Calculated properties

At the PBEsol level, a (010)-oriented film of ordered Mg0.2Cd0.2Zn0.6Te (approximately 9 Å thick, indexed in the unit cell of the ordered structure) shows a cell length a of 10.81 Å, a lattice parameter b of 14.55 Å, a ⟨dNN⟩ of 2.626 Å and a thickness t measured between outermost atomic centres of 7.248 Å.
According to r2SCAN+D3(BJ), ordered NbPtS2Te1.5Se0.5 [P1, no. 1] has a mean atomic volume of 22.3 A^3/atom.
According to PBEsol, the (001) surface of Ti5Ni6Al [Immm] (12.0 Å film) has an E_surf of 2.13 J m-2.
At the MS1 level, K2NaInAs2 [C2/c, no. 15] shows a calculated largest energy gap near the Fermi level of 1.171 eV and a calculated HOMO-LUMO gap of 1.171 eV.
According to TASK, YScN2 (0 0 1) [I41/amd, no. 141] (11.6 Å slab) has an IP of 2.83 eV.
According to HSE06, a (10-10) slab of rhenium trioxide (ReO3) [P6/mmm, no. 191] (12.3 Å slab) has a density of states within about 0.2 eV of the Fermi energy of 0.169 states/eV per atom.
At the r2SCAN+rVV10 level, Fe substituting for Cu in CuMnBr6 [C2/m] (1 in 4) (remark: doubtful) shows a substitution energy E_sub of -1.38 eV.
At the r2SCAN level, the (100) surface of Mo2PtPd6 [C2/m] (11.0 Å film) shows a density of states within about 0.2 eV of the Fermi energy of 0.821 states/eV per atom.
At the r2SCAN+SOC level, Sn3Te (1 1 0) [P4/mmm, no. 123] (9.2 Å slab) (remark: doubtful) shows a density of states within about 0.2 eV of the Fermi energy of 0.438 states/eV per atom.
At the rVV10 level, a neutral Ta-on-Zr antisite in Hf2Zr2TaSe10 [P-3m1] (45-atom cell, from the pure elements) shows an E_f of 1.95 eV.
At the PBEsol level, neutral Li in an interstitial position in Ca4Bi6O13 [Amm2, no. 38] (46 atoms per supercell, pure elements as reference) (remark: doubtful) shows an E_f of -0.50 eV.
At the rev-vdW-DF2 level, a two-dimensional crystal of Al2B4N5P [R3, no. 146] (2-layer) shows a calculated minimum direct band gap of 1.067 eV.
According to PBEsol+DMFT, Mn3Ge [I4/mmm, no. 139] has a largest long-lived d-shell local moment in the paramagnetic state of 2.088 μ_B and a maximum equal-time d-shell moment of 2.682 μ_B.
According to PBEsol, monoclinic Pt3Si (1 1 0) (9.1 Å slab) has a vacuum work function of 5.49 eV.
At the LDA level, a two-dimensional crystal of IrSnSe4 [C2/m, no. 12] (layer count 1) shows a density of states within about 0.2 eV of the Fermi energy of 0.844 states/eV per atom.
According to r2SCAN+D3(BJ)+SOC, a neutral Se vacancy (site 2 of 2) in ordered SnS1.2Se0.8 [P-3m1, no. 164] (45 atoms per supercell, pure elements as reference) (remark: doubtful: it includes the strain energy of another functional's geometry) has an E_f of 1.53 eV.
According to r2SCAN, a neutral P vacancy (next to 1 Al, 2 Ga and 1 In) in InGaAlP3 [P21] (24-atom cell, from the pure elements) has an E_f of 3.45 eV.
At the HISS level, Pd substituting for Pt (4-fold site) in Sr2Pt3AgSn4 [P-4m2] (1 in 12) shows a density of states within about 0.4 eV of the Fermi energy of 0.351 states/eV per atom.
At the HSE06 level, Rb2HOCl (1 0 0) [P21/m, no. 11] (12.5 Å slab) shows a slab thickness between the outermost nuclei of 10.32 Å and a minimum interatomic distance of 0.964 Å.
At the PBEsol+DMFT level, a (1 1 0) slab of dicobalt carbide (Co2C) [Pnnm, no. 58] (9.1 Å slab) shows a largest long-lived d-shell local moment in the paramagnetic state of 0.898 μ_B, a maximum equal-time d-shell moment of 1.555 μ_B and a quasi-particle mass in units of the bare band mass of 2.103.
At the BEEF-vdW level, the (110) surface of Ga2SiS [I-42d] (11.7 Å film) (remark: doubtful: it includes the strain energy of another functional's geometry) shows an E_surf of 0.67 J m-2.
At the HSE06 level, Ca2Ni (1 0 0) [Cmcm, no. 63] (8.3 Å slab) shows a calculated band gap of 0.00 eV.
According to r2SCAN, a neutral H interstitial in Zr7C2N5 [P-1] (28-atom cell, from the pure elements) has an E_f of 1.42 eV.
At the MACE-MPA-0 (machine-learned potential) level, substitutional As on the Al site (next to 9 Al and 3 Mn) in Mn5Al8 [R3m, no. 160] (1 in every 16 substituted) shows a substitution energy E_sub of 0.46 eV.
According to rVV10, substitutional Ga on the W site (site 1 of 3) in W3VS7Te [P3m1, no. 156] (1 in every 12 substituted) has a substitution energy E_sub of 3.96 eV.
According to r2SCAN, RuPtCuAl [Pmmm, no. 47] has a mean atomic volume of 13.3 A^3/atom.
According to SCAN+rVV10, neutral antisite W on the Ta sublattice (site 2 of 3) in Ta5W3 [P4/mmm, no. 123] (32-atom supercell, Ta-rich conditions) (remark: doubtful: it includes the strain energy of another functional's geometry) has an E_f of 0.16 eV.
According to r2SCAN, a neutral Br vacancy (5-fold site) in K4GaBr5 [I4, no. 79] (30 atoms per supercell, pure elements as reference) has an E_f of 3.79 eV.
At the HSE06 level, the (110) surface of Ti2NbRh3 [P4/mmm] (6.2 Å film) shows a vacuum work function of 4.19 eV.
According to HSE06, substitutional Ga on the W site in ordered W0.5Mo0.5Se2 [P-6m2, no. 187] (1 in every 4 substituted) (remark: doubtful) has a net magnetic moment of the simulation cell (spin only) of 1 μ_B.
At the r2SCAN+SOC level, neutral antisite Bi on the Sb sublattice in Sc2SbBi [R-3m, no. 166] (28 atoms per supercell, pure elements as reference) shows an E_f of 0.62 eV.
At the HSE06 level, substitutional Ga on the Si site in ordered LaFeGe0.5Si0.5 [P4mm, no. 99] (1 in every 4 substituted) (remark: doubtful: it includes the strain energy of another functional's geometry) shows a substitution energy E_sub of 1.07 eV.